Simulation summary

Calculations on a (100)-oriented surface of michenerite (BiPdTe) with DFT (r2SCAN) yield a work function Φ of 4.50 eV.

Calculations on trigonal SiB5CP5(11-20) (P3m1) with r2SCAN+rVV10 yield a work function Φ of 5.36 eV.